Calculated properties

When the aqueous equilibrium [Cu(H2O)6]²⁺ + C4H5NO4²⁻ ⇌ [Cu(C4H5NO4)(H2O)2] + 4 H2O (ligand, in any protonation state: L-aspartate) is calculated with r²SCAN-D4/SMD//B3LYP-D4 with 12 explicit outer waters (remark: the same calculation in ωB97M-V/SMD missed its lab check; the method's mean absolute error on like measurements is 2.9 log units), the log10 of the binding constant at 25 °C is 16.9. We ran ωB97M-V/C-PCM//B3LYP-D4 with no outer waters on the complexation equilibrium [Cu(H2O)4]⁺ + C9H6NO⁻ ⇄ [Cu(C9H6NO)(H2O)] + 3 H2O in water (ligand, in any protonation state: 8-hydroxyquinolinate) (remark: the same calculation in ωB97M-V/SMD missed its lab check) and found that its log10 of the binding constant at 25 °C is 15.8. We ran ωB97M-V/SMD//B3LYP-D4 with 12 explicit outer waters plus a DLPNO-CCSD(T) correction found without them on the reaction [Rh(H2O)6]³⁺ + C5H7O2⁻ ⇌ [Rh(C5H7O2)(H2O)4]²⁺ + 2 H2O in aqueous solution (ligand, in any protonation state: acetylacetonate) (remark: the same calculation in ωB97M-V/SMD missed its lab check; the method's mean absolute error on like measurements is 2.3 log units) and found that its log10 of the binding constant at 25 °C is 20.2. When the displacement of 3 H2O from [Pb(C2H7NO)(H2O)4]²⁺(aq) by C2H7NO(aq) to form [Pb(C2H7NO)2(H2O)]²⁺(aq) (ligand, in any protonation state: ethanolamine) is calculated with LC-ωPBE-D3(BJ)/SMD//B3LYP-D4 with no outer waters (remark: the same calculation in ωB97M-V/SMD missed its lab check; the method's mean absolute error on like measurements is 10.4 log units), the log10 of the binding constant at 25 °C is 7.1.